Simulation summary

rev-vdW-DF2 run on (101) surface of α-cristobalite SiO2 with 4.9 Q³ silanols/nm², band of the Si-O stretch of OH bonded to Si (the lower in wavenumber of 2 such; one mode per cell) at the reacting site after the step Zn-O-H* + Hf(NMe2)4 → Zn-O-Hf(NMe2)3* + HNMe2 (earlier: ZnMe2 binds at O-H and loses Me as CH4, then H2O replaces the grafted group's Me with OH, releasing CH4), cell area 1.6 nm² (remark: the product may have lower forms) finished: average length of the stretching bonds = 1.644 Å